| crystal | case | functional | remark | aluminum 2p3/2 core-electron binding energy shift (ΔCEBE) from the same level in the substrate [eV] |
|---|---|---|---|---|
| hydroxyl-terminated α-Al₂O₃(0001) at a bridging OH coverage of 15.3 nm⁻² | Al atom (in C2H6AlO3; bonded to 2 C and O, and to 2 O of the surface) of the adsorbed product of the step O-AlMe2* + O3 → O-AlMe(CH2-OOOH)* (earlier: AlMe3 monomer binds at O-H and loses Me as CH4), at a coverage of 0.73/nm² | PBEsol ΔSCF on r2SCAN+rVV10 geometries | its lab check passed, but had no case like this; the product may have lower forms | -0.14 |